{"formula": "tantalum metal (Ta)", "sg": "Im3̄m", "case": "Co_Ta at a ⟨100⟩-type edge dislocation, b = ⟨100⟩, ξ ∥ ⟨011⟩, (011) glide plane, defect repeated periodically every 9.3 Å along the line", "xc": "DFT (PBEsol)", "Co nearest-neighbour distance in bulk [angstrom]": 2.76, "Lowdin charge of Co, bulk [e]": 0.42}